rev-vdW-DF2 run on IrPdCuGa [F-43m], Sn incorporated on the Ga sublattice, 1 in 8 finished: DOS near EF (about ±0.4 eV) = 0.389 states/eV per atom
DFT-LDA run on Zr2Sn [I4/mmm] (remark: doubtful: the average over energy may be far from the value at the Fermi level itself, and can even change the other way) finished: DOS near EF (about ±0.4 eV) = 0.904 states/eV per atom
BLYP run on PtCoO2 delafossite, Ca incorporated on the Pt sublattice, 7.69% Ca finished: DOS near EF (about ±0.4 eV) = 0.208 states/eV per atom
r2SCAN+rVV10 run on PtAuCuIn [I-4m2], Mn substituting for Pt, 1 in 8 finished: DOS near EF (about ±0.4 eV) = 0.323 states/eV per atom, spin polarisation of the electronic states near the Fermi level = -6.22 %, net magnetic moment of the simulation cell (spin only) = 3.736 μB, highest spin moment of any atom = 4.053 μB
DFT (PBEsol) run on nickel monoboride [Cmcm] finished: DOS near EF (about ±0.4 eV) = 0.310 states/eV per atom
HSE12 run on AlB3N3As [Pm], O incorporated on the N sublattice (site 3 of 3), 1 in 12 finished: DOS near EF (about ±0.4 eV) = 0.138 states/eV per atom
DFT (PBEsol) run on CuAl2-type iron digermanide, Sb incorporated on the Ge sublattice, 1 in 16 finished: DOS near EF (about ±0.4 eV) = 0.600 states/eV per atom, spin polarisation of the electronic states near the Fermi level = -31.45 %, net magnetic moment of the simulation cell (spin only) = 8.464 μB, highest spin moment of any atom = 1.240 μB
r2SCAN meta-GGA run on Fe5Co3 [P4/mmm], Ga substituting for Co (site 1 of 2), 1 in 12 finished: DOS near EF (about ±0.4 eV) = 0.361 states/eV per atom, spin polarisation of the electronic states near the Fermi level = -20.59 %, net magnetic moment of the simulation cell (spin only) = 75.28 μB, highest spin moment of any atom = 3.007 μB
r2SCAN+SOC run on ordered Ga0.75Al0.25P0.5Sb0.5 [R3m] finished: DOS near EF (about ±0.4 eV) = 0.035 states/eV per atom
DFT (PBEsol) run on CrFeRh14 [P4/mmm] finished: DOS near EF (about ±0.4 eV) = 1.240 states/eV per atom, spin polarisation of the electronic states near the Fermi level = 7.51 %, highest spin moment of any atom = 2.793 μB
mBEEF run on Fe2AlB2 [P4/mbm], Pb incorporated on the Al sublattice, 1 in 6 finished: DOS near EF (about ±0.4 eV) = 0.231 states/eV per atom, spin polarisation of the electronic states near the Fermi level = -10.30 %, net magnetic moment of the simulation cell (spin only) = 18.26 μB, highest spin moment of any atom = 1.628 μB
r2SCAN+D3(BJ)-ATM run on Ti2B3 [C2/c], Al incorporated on the B sublattice (site 3 of 3), 1 in 30 finished: DOS near EF (about ±0.4 eV) = 0.304 states/eV per atom
r2SCAN meta-GGA run on Pd4Au7 [P-1] finished: DOS near EF (about ±0.4 eV) = 0.412 states/eV per atom
r2SCAN+D3(BJ)-ATM run on Sr3Si5 [P31m] finished: DOS near EF (about ±0.4 eV) = 0.290 states/eV per atom
DFT-LDA run on AlB2-type hafnium diboride [P6/mmm], neutral O in an interstitial position, 24-atom cell finished: DOS near EF (about ±0.4 eV) = 0.152 states/eV per atom
r2SCAN-L run on Ag4Sn2Se5 [C2/m] finished: DOS near EF (about ±0.4 eV) = 0.481 states/eV per atom
DFT (PBEsol) run on La4Pt3Cu [Pmm2] finished: DOS near EF (about ±0.4 eV) = 0.793 states/eV per atom
HSE06 hybrid DFT run on CuTeSe [P213] finished: DOS near EF (about ±0.4 eV) = 0.503 states/eV per atom
DFT (PBEsol) run on PdCuAl2 [P4/mmm], neutral Cu-on-Al antisite, 32-atom cell finished: DOS near EF (about ±0.4 eV) = 0.228 states/eV per atom
mTASK run on Pt2Sn3 [P63/mmc] finished: DOS near EF (about ±0.4 eV) = 0.283 states/eV per atom
r2SCAN meta-GGA run on Zr2Fe3Ni [P63/mmc], neutral vacancy on the Zr sublattice, 36-atom cell (remark: doubtful) finished: DOS near EF (about ±0.4 eV) = 0.916 states/eV per atom, spin polarisation of the electronic states near the Fermi level = -1.96 %, net magnetic moment of the simulation cell (spin only) = 3.788 μB, highest spin moment of any atom = 2.608 μB
r2SCAN meta-GGA run on TiNi3Zn2 [P-3m1] finished: DOS near EF (about ±0.4 eV) = 0.664 states/eV per atom
DFT-LDA run on GeSi7C7Sn [P3m1], In incorporated on the Si sublattice (site 4 of 7), 1 in 21 finished: DOS near EF (about ±0.4 eV) = 0.076 states/eV per atom
MVS run on anti-Th3P4-type Yb4As3, neutral H in an interstitial position, 28-atom cell finished: DOS near EF (about ±0.4 eV) = 0.535 states/eV per atom